According to r2SCAN, LiSb3O8 [C2/m] has an electron effective mass m* of 0.37 mₑ.
At the PBEsol level, Y2SnTe4 [Cm] shows an electron effective mass m* of 0.29 mₑ.